Computed values

When PbB2SiO6 (#148) is calculated with DFT-PBEsol, the calculated smallest direct gap is 4.514 eV.

When Ti3Al (P63/mmc) (+2.4% shear strain between [0001] and [1-100]) is calculated with DFT-PBEsol (remark: without LO-TO splitting), the highest zone-center phonon frequency is 323 cm⁻¹.

When NbZr2O6 (Immm) (-0.8% biaxial strain in the (001) plane) is calculated with DFT-PBE, the density of states within about 0.2 eV of the Fermi level is 0.638 states/eV per atom, the energy relative to the unstrained cell is 1.701 meV/atom and the mean in-plane stress, positive in tension is -3.069 GPa.

When Sc3HfCu8 (#160) is calculated with r²SCAN+SOC, the density of states within about 0.4 eV of the Fermi level is 0.753 states/eV per atom.

We ran WC on HfVO4 (#123) and found that its net magnetic moment is 0.2 μB per atom.

When PbSnPF (#38) (at 2 GPa) is calculated with PET-MAD-S 1.6 (machine-learned potential), the volume is 22 Å³ per atom.

We ran PBE+U on Mn4AuNi3O12 (#204) and found that its net magnetic moment is 0.8 μB per atom.

When ordered Ge0.25Si0.75 (#160) (-2.4% biaxial strain in the (0001) plane) is calculated with MACE-MPA-0 (machine-learned potential), the energy relative to the unstrained cell is 14.65 meV/atom and the mean in-plane stress, positive in tension is -4.798 GPa.